{"compound": "slab model of the orthorhombic Pca21 ZrO2 (101) surface (free-standing, 8 cation layers)", "system": "top and bottom surfaces each losing 2 O per 37 Å² cell and gaining 2 F per O lost, polar direction c", "method": "r2SCAN+rVV10", "remark": "not checked against measurements; it may have no barrier to the lower form; only metastable; the k-mesh can miss a band edge", "ionisation energy of the positively polarised face [eV]": 7.37, "ionisation energy at the polarisation's negative face [eV]": 9.82, "electron affinity of the positive polar surface [eV]": 3.89, "electron affinity of the negative polar surface [eV]": 6.34, "calculated band-gap energy (counting any surface states) [eV]": 3.5}
{"compound": "freestanding (111)-oriented nonpolar Pbcn Hf0.5Zr0.5O2 thin film with a thickness of 5 cation layers", "system": "indices defined for lattice constants 4.9, 5.7, 5.2 Å, hafnium and zirconium occupying alternate planes, double-sided adsorption with 4 H2O per side in a 48 Å² cell", "method": "r2SCAN+rVV10", "remark": "not checked against measurements; some molecules are loosely bound and turn easily; sensitive to the arrangement of H; the k-mesh can miss a band edge", "ionization potential (IP) at the face with the higher vacuum level [eV]": 7.32, "ionization energy of the surface with the lower vacuum level [eV]": 6.57, "electron affinity Eea of the termination with the higher vacuum energy [eV]": 2.22, "EA (lower-vacuum-level face) [eV]": 1.47, "calculated band-gap energy (counting any surface states) [eV]": 5.1}